First-principles data

Within r2SCAN on r2SCAN+rVV10 geometries, the reaction Sn-O + HCl → Sn-Cl + H-O of one molecule with one Sn-O bond in a-SnO2 (for one representative 2.07 Å Sn–O bond, attacked Sn coordinated by 5 O, leaving O by 3 Sn, at 113° and 128° to the breaking bond) (remark: the same calculation in r2SCAN+rVV10 missed its lab check on reaction energies; a learned potential made the glass; other bonds change too; the search is unsure in glasses with a metal; the molecule falls apart with no barrier; the attacked bond doesn't fully break; includes a lasting rearrangement of the glass) is found to have an E(product) − E(empty glass) − E(free molecule) of 2.83 eV. Within rev-vdW-DF2//r2SCAN+rVV10, the reaction I* + H* → HI(g) (recombinative desorption) at an adatom and the nearest rest atom (Si-I and Si-H) on otherwise clean adatom-reconstructed Si(111)-2×2 surface (slab model with a 1.54 nm² lateral cell) (remark: not checked against measurements) is found to have a reaction energy to the separated products of 2.47 eV.